Rh₅Zn₄In (P4/mmm); r2SCAN; In 5p electron count per atom (filled states): 2.1; occupied In 5p band center relative to the Fermi level: -4.00 eV
NH₄Co(HCO₂)Cl₂ (C2/c); r²SCAN+U+rVV10; C 2p electron count per atom (filled states): 1.9; occupied C 2p band center relative to the valence band maximum: -6.42 eV; O 2p electron count per atom (filled states): 4.8; occupied O 2p band center relative to the valence band maximum: -3.91 eV; Cl 3p electron count per atom (filled states): 5.7; occupied Cl 3p band center relative to the valence band maximum: -1.85 eV
LaPd₂PtGe (I4mm); r2SCAN; Pt 5d electron count per atom (filled states): 8.9; occupied Pt 5d band center relative to the Fermi level: -3.56 eV; Ge 4s electron count per atom (filled states): 1.4; occupied Ge 4s band center relative to the Fermi level: -9.40 eV; Ge 4p electron count per atom (filled states): 2.7; occupied Ge 4p band center relative to the Fermi level: -3.78 eV
YSc₂MgPt₂ (P-3m1); r2SCAN; Y 4d electron count per atom (filled states): 2.2; occupied Y 4d band center relative to the Fermi level: -2.09 eV; Sc 3d electron count per atom (filled states): 1.9; occupied Sc 3d band center relative to the Fermi level: -2.16 eV; Pt 5d electron count per atom (filled states): 9.0; occupied Pt 5d band center relative to the Fermi level: -3.58 eV
Cs₂RbVO₄ (P2₁/m); r2SCAN; O 2p electron count per atom (filled states): 5.0; occupied O 2p band center relative to the valence band maximum: -1.25 eV
La2RhTe (P21/m); r²SCAN+rVV10; Te 5s electron count per atom (filled states): 1.6; occupied Te 5s band center relative to the Fermi level: -11.60 eV; Te 5p electron count per atom (filled states): 4.4; occupied Te 5p band center relative to the Fermi level: -3.31 eV
BiMgVO₅ (P2₁/c); r2SCAN; Bi 6s electron count per atom (filled states): 1.7; occupied Bi 6s band center relative to the valence band maximum: -7.68 eV; Bi 6p electron count per atom (filled states): 1.3; occupied Bi 6p band center relative to the valence band maximum: -3.15 eV; V 3d electron count per atom (filled states): 2.9; occupied V 3d band center relative to the valence band maximum: -3.24 eV
Sb4O2S3 (P-1); r²SCAN+rVV10; S 3p electron count per atom (filled states): 4.6; occupied S 3p band center relative to the valence band maximum: -3.06 eV